Simulation summary

1. MgV₅Ru₆, (001) slab, t_film ≈ 13 Å, surface ∥ parent {110}_cubic: HSE03 near-Fermi-level density of states (DOS, window half-width ≈ 0.2 eV) 0.620 states/eV per atom
2. LaAu₂GaSn (1 0 0) (space group P4/nmm, tetragonal), 9.1 Å thick film: HISS+SOC near-Fermi-level density of states (DOS, window half-width ≈ 0.2 eV) 0.447 states/eV per atom
3. Ba3Ge4 (space group Immm), (100) surface, 4.2 Å film: HSE06 near-Fermi-level density of states (DOS, window half-width ≈ 0.2 eV) 0.712 states/eV per atom
4. VWRu, (100) slab, ~8 Å thick, outermost Ru replaced by Ni: LDA near-Fermi-level density of states (DOS, window half-width ≈ 0.2 eV) 1.033 states/eV per atom
5. Y₃Pd₂Al (1 1 0) (space group P4/mmm, tetragonal), 7.3 Å thick film: MS-B86bl near-Fermi-level density of states (DOS, window half-width ≈ 0.2 eV) 0.594 states/eV per atom
6. TaCoNiSi₃ (112̄0) (space group R3m, rhombohedral), 7.7 Å thick film: r2SCAN near-Fermi-level density of states (DOS, window half-width ≈ 0.2 eV) 0.353 states/eV per atom
7. Ru₂Co₂NiAl₅, (112̄0) slab, film thickness ~8 Å, plane indexed on the ordered lattice, Ga replacing the outermost Al atoms: LDA near-Fermi-level density of states (DOS, window half-width ≈ 0.2 eV) 0.686 states/eV per atom
8. NiTe (nickel(II) telluride) (space group R3m, rhombohedral): r2SCAN+rVV10+SOC near-Fermi-level density of states (DOS, window half-width ≈ 0.2 eV) 0.652 states/eV per atom, average vF 4.959 10⁵ m/s
9. Ta₂Ru (0 0 1) (space group I4/mmm, tetragonal), 4.8 Å thick film: HSE06 near-Fermi-level density of states (DOS, window half-width ≈ 0.2 eV) 0.994 states/eV per atom
10. NiAu₄ (1 1 0) (space group I4/m, tetragonal), 8.9 Å thick film: AM05 near-Fermi-level density of states (DOS, window half-width ≈ 0.2 eV) 0.602 states/eV per atom
11. MgTi₂Ir₂, (101) slab, film thickness ~11 Å, plane indexed on the ordered lattice, Ru replacing the outermost Ir atoms: optB88-vdW near-Fermi-level density of states (DOS, window half-width ≈ 0.2 eV) 0.710 states/eV per atom
12. Co₄Pt (1 1 0) (space group I4/m, tetragonal), 8.0 Å thick film: PBEsol near-Fermi-level density of states (DOS, window half-width ≈ 0.2 eV) 1.237 states/eV per atom, spin polarisation near the Fermi level -68.37 %, max. atomic spin moment ms 2.004 μ_B
13. TiV₅Mn₄ (space group P4/mmm, tetragonal): HSE06 near-Fermi-level density of states (DOS, window half-width ≈ 0.2 eV) 0.359 states/eV per atom
14. Mg₃HfAu₄ (space group P4/mmm, tetragonal): MS-PBEl near-Fermi-level density of states (DOS, window half-width ≈ 0.2 eV) 0.450 states/eV per atom
15. SrPdAuSn₂ (space group P4/nmm, tetragonal): r2SCAN+SOC near-Fermi-level density of states (DOS, window half-width ≈ 0.2 eV) 0.400 states/eV per atom
16. Ba₈Au₂P (1 0 0) (space group C2/m, monoclinic), 6.6 Å thick film: r2SCAN near-Fermi-level density of states (DOS, window half-width ≈ 0.2 eV) 1.350 states/eV per atom